DFT results

r2SCAN+rVV10 with HSE06 band edges predicts that Fm-3m Rh (110) deposited on Pnma GdGaO3 (100) (remark: this method failed a lab check: a barrier's change between two metals on one substrate; 4f levels left out) has a barrier height ΦBn of 2.68 eV and a barrier height ΦBp of 3.15 eV.
r2SCAN+rVV10 with HSE06 band edges gives P63/mmc Ru (10-10) deposited on I-42d MgSiAs2 (110) (remark: this method failed a lab check: a barrier's change between two metals on one substrate) a barrier height ΦBn of 0.793 eV and a barrier height ΦBp of 0.963 eV.
r2SCAN+rVV10 with HSE06 band edges gives P63/mmc Nb2AlC (0001) deposited on R-3c Cr2O3 (0001) (remark: this method failed a lab check: a barrier's change between two metals on one substrate) a barrier height ΦBn of 0.913 eV and a barrier height ΦBp of 3.63 eV.
r2SCAN+rVV10 with HSE06 band edges predicts that P213 CoSi(110) on F-43m BeSe(110) (remark: this method failed a lab check: a barrier's change between two metals on one substrate) has a barrier height ΦBn of 1.90 eV and a barrier height ΦBp of 1.44 eV.
r2SCAN+rVV10 with HSE06 band edges gives R-3c LaCuO3 (11-20) deposited on Ama2 Sr2GeSe4 (100) (remark: this method failed a lab check: a barrier's change between two metals on one substrate) a barrier height ΦBn of 1.07 eV and a barrier height ΦBp of 1.57 eV.
r2SCAN+rVV10 with HSE06 band edges predicts that 1L-HfS2/ZrN (100) (remark: this method failed a lab check: a barrier's change between two contacts, against spectra) has a barrier height ΦBn of 0.216 eV and a barrier height ΦBp of 1.84 eV.
r2SCAN+rVV10 with HSE06 band edges predicts that Fm-3m Au(111) on I4/mmm Sr4As2O(101), fit 2 (remark: this method failed a lab check: a barrier's change between two metals on one substrate) has a barrier height ΦBn of 1.13 eV and a barrier height ΦBp of 0.614 eV.
r2SCAN+rVV10 with HSE06 band edges gives TiN (001) in contact with SrHfO3 (001) a barrier height ΦBn of 1.31 eV.
r2SCAN with HSE06 band edges gives Tb on InAlP2(001) (remark: this method failed a lab check: a barrier's change between two contacts on one III–V crystal; this method failed a lab check: a barrier's change between two nitrides or other such compounds on Si or Ge; 4f levels left out) a barrier height ΦBn of 0.819 eV and a barrier height ΦBp of 1.41 eV.
r2SCAN+rVV10 with HSE06 band edges predicts that Re(0001) on Ga2O3(0001) (corundum structure) has a barrier height ΦBn of 1.64 eV.
r2SCAN with HSE06 band edges predicts that Pt on a ZnTe (001) substrate (remark: this method failed a lab check: a barrier's change between two contacts on one III–V crystal; this method failed a lab check: a barrier's change between two nitrides or other such compounds on Si or Ge) has a barrier height ΦBn of 1.22 eV and a barrier height ΦBp of 0.743 eV.
r2SCAN+rVV10 with HSE06 band edges gives Cu3Au (111) in contact with Li2CO3 (001) a barrier height ΦBn of 4.07 eV.
r2SCAN+rVV10 with HSE06 band edges gives Fm-3m TiN(100) on R-3m SmSI(0001) (remark: this method failed a lab check: a barrier's change between two metals on one substrate; 4f levels left out) a barrier height ΦBn of 0.397 eV and a barrier height ΦBp of 2.78 eV.
r2SCAN+rVV10 with HSE06 band edges predicts that 1L-InSe/Sb (0001) (remark: this method failed a lab check: a barrier's change between two contacts, against spectra) has a barrier height ΦBn of 0.469 eV and a barrier height ΦBp of 1.94 eV.
r2SCAN+rVV10 with HSE06 band edges gives Fm-3m ZrN (100) deposited on I4/mmm SrO2 (001) (remark: this method failed a lab check: a barrier's change between two metals on one substrate) a barrier height ΦBn of 3.88 eV and a barrier height ΦBp of 0.823 eV.
r2SCAN+rVV10 with HSE06 band edges predicts that P6222 TaGe2 (0001) deposited on R-3 BaSnF6 (11-20) (remark: this method failed a lab check: a barrier's change between two metals on one substrate) has a barrier height ΦBn of 1.69 eV and a barrier height ΦBp of 6.06 eV.
r2SCAN+rVV10 with HSE06 band edges gives P21/m HfTe3(001) on Cmcm TlI(111) (remark: this method failed a lab check: a barrier's change between two metals on one substrate) a barrier height ΦBn of 1.66 eV and a barrier height ΦBp of 0.589 eV.
r2SCAN with HSE06 band edges gives Er3Si5 on an AlAs (110) substrate (remark: this method failed a lab check: a barrier's change between two contacts on one III–V crystal; this method failed a lab check: a barrier's change between two nitrides or other such compounds on Si or Ge; 4f levels left out) a barrier height ΦBn of 0.644 eV and a barrier height ΦBp of 1.35 eV.
r2SCAN+rVV10 with HSE06 band edges gives Co (0001) in contact with polar orthorhombic hafnia-type ZrO2 (210) a barrier height ΦBn of 2.03 eV.
r2SCAN+rVV10 with HSE06 band edges predicts that Ru(0001) on BaO(001) (rock salt structure) has a barrier height ΦBn of 1.47 eV.
r2SCAN with HSE06 band edges predicts that ZrSi2 on InGaP2(001) (remark: this method failed a lab check: a barrier's change between two contacts on one III–V crystal; this method failed a lab check: a barrier's change between two nitrides or other such compounds on Si or Ge) has a barrier height ΦBn of 0.889 eV and a barrier height ΦBp of 0.844 eV.
r2SCAN+rVV10 with HSE06 band edges predicts that I41md TaAs (103) deposited on F-43m ZnSe (110) (remark: this method failed a lab check: a barrier's change between two metals on one substrate) has a barrier height ΦBn of 0.960 eV and a barrier height ΦBp of 1.38 eV.
r2SCAN+rVV10 with HSE06 band edges gives P42/mnm IrO2 (100) deposited on P63mc AlN (11-20), coincidence cell 2 (remark: this method failed a lab check: a barrier's change between two metals on one substrate) a barrier height ΦBn of 3.56 eV and a barrier height ΦBp of 2.08 eV.
r2SCAN+rVV10 with HSE06 band edges gives 1L-ZrSe3/Td-WTe2 (remark: this method failed a lab check: a barrier's change between two contacts, against spectra) a barrier height ΦBn of 0.371 eV and a barrier height ΦBp of 0.853 eV.